Simulation summary

r2SCAN+rVV10 predicts that BeSb2Sn (space group I-42d) has a mean onsite force constant of the beryllium atoms of 107 N/m, a mean onsite force constant of the tin atoms of 146 N/m and a mean onsite force constant of the antimony atoms of 141 N/m.
HSE06 with spin–orbit coupling predicts that holes in Cu2ZrTe3 (space group C2/m) has a thermopower S with 1e+18 carriers/cm³ at 900 K of 21 μV/K, a thermopower S with 1e+19 carriers/cm³ at 900 K of 65 μV/K, a thermopower S with 1e+20 carriers/cm³ at 900 K of 143 μV/K and a thermopower S with 1e+21 carriers/cm³ at 900 K of 67 μV/K.
r²SCAN gives HfNTa (space group P4/nmm) a T_c (μ* = 0.10) of 6.1 K and a T_c (μ* = 0.16) of 3.0 K.
r²SCAN gives Ge2N2O (space group Cmc21) (at 600 kelvin) a wavenumber below which vibrational modes carry 50% of the heat current of 68 cm⁻¹ and a wavenumber below which vibrational modes carry 90% of the heat current of 182 cm⁻¹.
r²SCAN predicts that PSSm (space group Pnma) has an rms vibrational amplitude of samarium along a single axis at T = 298 K of 0.074 Å, an rms vibrational amplitude of phosphorus along a single axis at T = 298 K of 0.083 Å and an rms vibrational amplitude of sulfur along a single axis at T = 298 K of 0.077 Å.
r2SCAN+U predicts that CrInO3 (space group Pnma) has a √⟨u_a²⟩ of In at 298 K of 0.059 Å, a b-axis RMS displacement of In at 298 K of 0.079 Å, an rms displacement of In along c at 298 K of 0.064 Å, a √⟨u_a²⟩ of Cr at 298 K of 0.053 Å, a b-axis RMS displacement of Cr at 298 K of 0.056 Å and an rms displacement of Cr along c at 298 K of 0.054 Å.
r²SCAN gives AsBePSi (space group Cc) a maximum thickness-shear-mode (TSM) coupling coefficient k² of 0.4 %, a maximum effective transverse piezoelectric coefficient e_31,f of 0.20 C m⁻² and an energy harvesting figure of merit in the optimum orientation of 0.4 GPa.
HSE06 with spin–orbit coupling gives electrons in MgCrO4 (space group C2/m) (remark: The electrons are so heavy that they may hop rather than move in bands, which the calculation assumes) a (S²σ/τ)_max at room temperature of 9.4 ×10¹⁰ W/(m K² s), a (S²σ/τ)_max at T = 600 K of 11 ×10¹⁰ W/(m K² s) and a (S²σ/τ)_max at T = 900 K of 11 ×10¹⁰ W/(m K² s).
r2SCAN+rVV10 gives GeSbTe3 (space group R-3) an rms displacement of Ge along c at 298 K of 0.152 Å, a u_rms of Ge perpendicular to c at 298 K of 0.121 Å, an rms displacement of Sb along c at 298 K of 0.175 Å, a u_rms of Sb perpendicular to c at 298 K of 0.128 Å, an rms displacement of Te along c at 298 K of 0.154 Å and a u_rms of Te perpendicular to c at 298 K of 0.130 Å.
r²SCAN predicts that Ca3LiO6Ru (space group R-3c) has a calculated bandgap of 1.55 eV.
r2SCAN with spin–orbit coupling predicts that electron carriers in barium tellurate (space group P21/c) has a thermopower S with 1e+18 carriers/cm³ at 900 K of -570 μV/K, a thermopower S with 1e+19 carriers/cm³ at 900 K of -373 μV/K, a thermopower S with 1e+20 carriers/cm³ at 900 K of -185 μV/K and a thermopower S with 1e+21 carriers/cm³ at 900 K of -54 μV/K.
r2SCAN+U gives MnSb2O6 (space group P-31m) (at 300 K) a κ_L along a of 13 W/(m K), a lattice thermal conductivity κ_l in the b direction of 13 W/(m K) and a κ_lat (c axis) of 6.1 W/(m K).
r²SCAN gives GePdTi (space group P-62m) an rms displacement of Ti along c at 298 K of 0.077 Å, a u_rms of Ti perpendicular to c at 298 K of 0.077 Å, an rms displacement of Pd along c at 298 K of 0.101 Å, a u_rms of Pd perpendicular to c at 298 K of 0.074 Å, an rms displacement of Ge along c at 298 K of 0.073 Å and a u_rms of Ge perpendicular to c at 298 K of 0.078 Å.
r²SCAN gives argyrodite BrLi6O5P a static dielectric constant κ of 9.4.
r²SCAN gives Bi2O2(SO3) (space group P1) a calculated direct band gap with SOC of 2.61 eV.
r²SCAN gives BaTh(PO4)2 (space group C2/c) (remark: without LO-TO splitting) a highest phonon wavenumber at q = 0 (without LO–TO splitting) of 1105 cm⁻¹.
HSE06 with spin–orbit coupling gives p-type carriers in cadmoindite (cadmium indium sulfide) a (S²σ/τ)_max at room temperature of 35 ×10¹⁰ W/(m K² s), a (S²σ/τ)_max at T = 600 K of 46 ×10¹⁰ W/(m K² s) and a (S²σ/τ)_max at T = 900 K of 56 ×10¹⁰ W/(m K² s).
r2SCAN+rVV10 gives O5PtSe2 (space group C2/c) (at 300 kelvin) a percentage ratio of third-order to harmonic forces under classical thermal sampling of 15, a four-phonon share of heat-carrying phonon scattering in per cent of 10 and a percent of lattice heat conduction due to interband phonon tunneling of 4.
HSE06 with spin–orbit coupling predicts that Bi4GeS7 (space group Cm) has an intrinsic Seebeck coefficient along the direction of highest electrical conductivity at room temperature of -562 μV/K, an intrinsic Seebeck coefficient along the direction of highest electrical conductivity at 600 K of -319 μV/K, an intrinsic Seebeck coefficient along the direction of highest electrical conductivity at 900 K of -244 μV/K, a zero-doping Seebeck coefficient at room temperature in the second most conductive principal direction of -416 μV/K, a zero-doping Seebeck coefficient at 600 K in the second most conductive principal direction of -239 μV/K and a zero-doping Seebeck coefficient at 900 K in the second most conductive principal direction of -182 μV/K.
r2SCAN with spin–orbit coupling predicts that p-type carriers in BaCaO6SrW (space group P-1) (remark: The holes are so heavy that they may hop rather than move in bands, which the calculation assumes) has a thermopower S with 1e+18 carriers/cm³ at 600 K of 863 μV/K, a thermopower S with 1e+19 carriers/cm³ at 600 K of 664 μV/K, a thermopower S with 1e+20 carriers/cm³ at 600 K of 466 μV/K and a thermopower S with 1e+21 carriers/cm³ at 600 K of 268 μV/K.
r2SCAN+U+rVV10 predicts that MoSeCl3 (space group C2/c) has an rms vibrational amplitude of molybdenum along a single axis at T = 0 K of 0.039 Å, an rms vibrational amplitude of selenium along a single axis at T = 0 K of 0.048 Å and an rms vibrational amplitude of chlorine along a single axis at T = 0 K of 0.059 Å.
r²SCAN gives CaSbF5 (space group Cc) (remark: signs depend on the cell's orientation) a d11 coefficient for second-harmonic generation of -0.64 pm/V, a d13 coefficient for second-harmonic generation of 0.49 pm/V, a d33 coefficient for second-harmonic generation of -0.48 pm/V, a d32 coefficient for second-harmonic generation of -0.48 pm/V, a d31 coefficient for second-harmonic generation of 0.29 pm/V and a d12 coefficient for second-harmonic generation of -0.01 pm/V.
r2SCAN+U gives CoGeO6Ru (space group P-31c) (at 300 kelvin) a wavenumber below which vibrational modes carry 50% of the heat current of 75 cm⁻¹ and a wavenumber below which vibrational modes carry 90% of the heat current of 197 cm⁻¹.
r2SCAN with spin–orbit coupling gives holes in Ca3GeO (space group Pnma) (remark: The undoped crystal's own electrons and holes change the coefficient by 10 μV/K or more up to 10¹⁸ per cm³ at 600 K and up to 10¹⁹ at 900 K, and the second set's often at heavier doping and lower temperature too. Those values hang on the gap, and on giving electrons and holes the same relaxation time. r2SCAN usually makes a gap too narrow. HSE06 gives these bands a gap of 0.65 eV) a thermopower S with 1e+18 carriers/cm³ at 900 K of 86 μV/K, a thermopower S with 1e+19 carriers/cm³ at 900 K of 286 μV/K, a thermopower S with 1e+20 carriers/cm³ at 900 K of 185 μV/K and a thermopower S with 1e+21 carriers/cm³ at 900 K of 75 μV/K.